DFT results

PBE0 gives the complex formed by In at the Hf position and La at the Hf position (In(Hf)–La(Hf)) in monoclinic HfO₂ a metastable ε(−/2−) − E_v of 1.68 eV.